First-principles data

Calculations on a free-standing wurtzite (P6_3mc) ZnO(0001) slab with 10 cation layers (2×2 cell, with 2 × (OH⁻ added on the positive face and H⁺ added on the negative face) per 36 Å² cell) with r²SCAN+rVV10 (remark: not checked against measurements) yield an average cation Bader charge in cation layer 1 (counted from the positive polar surface) of 1.29 e, an average cation Bader charge in cation layer 2 (counted from the positive polar surface) of 1.27 e, an average cation Bader charge in cation layer 3 (counted from the positive polar surface) of 1.27 e, an average cation Bader charge in cation layer 4 (counted from the positive polar surface) of 1.27 e, an average cation Bader charge in cation layer 5 (counted from the positive polar surface) of 1.27 e and an average cation Bader charge in cation layer 6 (counted from the positive polar surface) of 1.27 e. With r²SCAN+rVV10, we obtain for a substrate-free Hf₀.₅Zr₀.₅O₂ film 6 cation layers thick, cut parallel to the (100) plane of the antipolar Pbca crystal (indexed on a 10.0 × 5.2 × 5.1 Å cell, Hf and Zr in alternate planes, with 1 HCl taken up on each face per 27 Å² cell) (remark: not checked against measurements) a mean cation q_Bader (cation layer 1 from the surface, two-face average) of 2.62 e, a mean cation q_Bader (cation layer 2 from the surface, two-face average) of 2.67 e and a mean cation q_Bader (cation layer 3 from the surface, two-face average) of 2.67 e. With r²SCAN+rVV10, we obtain for an m-ZrO₂ (101) slab in vacuum (P21/c, 8 cation layers) (with 2 H2O taken up on each face per 42 Å² cell) (remark: not checked against measurements) a mean cation q_Bader (cation layer 1 from the surface, two-face average) of 2.66 e, a mean cation q_Bader (cation layer 2 from the surface, two-face average) of 2.68 e, a mean cation q_Bader (cation layer 3 from the surface, two-face average) of 2.67 e and a mean cation q_Bader (cation layer 4 from the surface, two-face average) of 2.68 e. With r²SCAN+rVV10, we obtain for the 6-cation-layer brookite TiO₂(001) slab in vacuum (indexed on a 9.2 × 5.4 × 5.1 Å cell, with 1 × (O replaced by 2 Cl) on each face per 50 Å² cell) (remark: not checked against measurements) a mean cation q_Bader (cation layer 1 from the surface, two-face average) of 2.25 e, a mean cation q_Bader (cation layer 2 from the surface, two-face average) of 2.34 e and a mean cation q_Bader (cation layer 3 from the surface, two-face average) of 2.35 e.